When In3NP2 in P3m1 (under biaxial strain of -1.6% in the (0001) plane) is calculated with DFT (PBEsol), the strain energy is 5.278 meV/atom and the average in-plane stress (tensile positive) is -2.279 GPa. When Ge2Sb4SeTe7 in Pm (+3.38% shear strain between [010] and [001]) is calculated with DFT-LDA, the strain energy is 3.296 meV/atom and the σ_shear is 1.032 GPa. When Al5Sb3Te3 in Pmm2 (+1.5% biaxial strain parallel to (001), zero out-of-plane strain) is calculated with PET-OMat-S+D3(BJ) (machine-learned potential), the strain energy is 3.831 meV/atom and the average in-plane stress (tensile positive) is 1.294 GPa. We ran DFT (PBEsol) on HfTi3Se8 in C2/m (+0.75% biaxial strain in the (001) plane) and found that its strain energy is 0.621 meV/atom and its average in-plane stress (tensile positive) is 0.759 GPa. We ran DFT (PBEsol) on PbSn2S3 in P-3m1 (-0.75% uniaxial strain along [1-100]) and found that its strain energy is 0.303 meV/atom and its uniaxial stress σ (positive in tension) is -0.460 GPa. We ran r2SCAN meta-GGA on MgCdZn4O6 in P3 (-1.5% biaxial strain in the (0001) plane) and found that its strain energy is 3.662 meV/atom and its average in-plane stress (tensile positive) is -3.134 GPa. We ran vdW-DF2 on Pt2Sn2TiSe10 in P3m1 (uniaxial strain ε = +1.2% along [1-100]) (remark: doubtful: the cells may differ in a second way, such as a distortion that only some of them made, so their differences needn't come from the stated change) and found that its strain energy is 0.038 meV/atom and its uniaxial stress σ (positive in tension) is 0.789 GPa. We ran DFT (PBEsol) on ordered Hg0.375Zn0.625S0.75Se0.25 in P3m1 (under biaxial strain of +0.8% in the (0001) plane) and found that its strain energy is 0.861 meV/atom and its average in-plane stress (tensile positive) is 0.843 GPa. We ran rigid-ion Morse (force field) on brookite titania in Pbca (uniaxial strain ε = +1.5% along [100]) and found that its strain energy is 1.938 meV/atom and its uniaxial stress σ (positive in tension) is 3.862 GPa. When AlLaS3 in R-3c (uniaxial strain ε = -1.5% along [1-100]) is calculated with PET-MAD-S 1.6 (machine-learned potential), the strain energy is 1.252 meV/atom and the uniaxial stress σ (positive in tension) is -1.376 GPa. When magnesium telluride (MgTe) in Fm-3m ([001] axis strained by +1%, remaining dimensions unchanged) is calculated with CHGNet 0.3.0 (machine-learned potential), the strain energy is 0.444 meV/atom and the uniaxial stress σ (positive in tension) is 0.491 GPa. We ran CHGNet 0.3.0 (machine-learned potential) on tetragonal perovskite BTO (uniaxial strain ε = -1.2% along [110]) and found that its strain energy is 1.322 meV/atom and its uniaxial stress σ (positive in tension) is -2.524 GPa.